Calculated properties

When NaLiNb2O6 in R3 (+3% biaxial strain in the (11-20) plane, other dimensions held) is calculated with PBE, the computed smallest direct gap is 3.946 eV.
When Na$_{9}$Ga$_{4}$ in No. 63 (ε$_{biax}$ = -3% in the (001) plane) is calculated with PET-OMat-S (machine-learned potential), the strain-induced change in total energy is 6.406 meV atom⁻¹ and the average in-plane stress (σ$_{xx}$ + σ$_{yy}$)/2 (tensile > 0) is -1.313 GPa.
We ran PBEsol on Cr$_{2}$FeCoO$_{6}$ in No. 146 (ε$_{biax}$ = +0.5% in the (11-20) plane) and found that its out-of-plane strain ε$_{⊥}$ for the (11-20) orientation is -0.495 %.
When ordered MnS$_{0.5}$Te$_{0.5}$ in No. 166 (uniaxially strained by -1.2% along [0001]) is calculated with PBEsol, the total magnetic moment per atom is 0.0 μB/atom.
When In$_{3}$P$_{2}$Sb in No. 44 is calculated with PBE, the calculated density is 4.963 g/cc, the mean nearest-neighbour (NN) spacing is 2.625 Å, the lattice constant a is 4.366 Å, the cell length b is 13.11 Å, the length of lattice vector c is 6.177 Å and the average distance from the In site to its 4 nearest neighbors is 2.679 Å.
We ran PBEsol on ordered Sn$_{0.25}$Si$_{0.75}$C in No. 215 (pressurized to 12 GPa) and found that its ε(0) is 11.
When Ba3CaH8 in Pm-3m is calculated with PET-MAD-S 1.6+D3(BJ) (machine-learned potential), the ΔE$_{f}$ is -0.6 eV/atom.
We ran PET-OMat-S (machine-learned potential) on AgF in No. 221 (+2% biaxial strain parallel to (001), zero out-of-plane strain) and found that its lowest optical phonon frequency at Γ (imaginary shown as negative) is 89.76 1/cm.
We ran PBEsol on NaCoO$_{2}$ in No. 164 and found that its mean atomic volume is 9 Å^3/atom.
When ScLuO$_{3}$ in No. 156 (ε$_{biax}$ = +0.8% in the (0001) plane) is calculated with PBEsol (remark: without LO-TO splitting), the top zone-centre optical mode is 549 1/cm.
We ran PET-OMat-S (machine-learned potential) on K$_{3}$Mo$_{2}$O$_{7}$Cl in No. 194 and found that its lowest optical phonon frequency at Γ (imaginary shown as negative) is 33.38 1/cm.
When ordered CrSe$_{0.5}$Te$_{0.5}$ in No. 187 is calculated with PBE, the calculated density is 6.039 g/cc, the mean nearest-neighbour (NN) spacing is 2.752 Å, the lattice constant a is 3.954 Å, the length of lattice vector c is 6.308 Å and the average distance from the Cr site to its 8 nearest neighbors is 2.870 Å.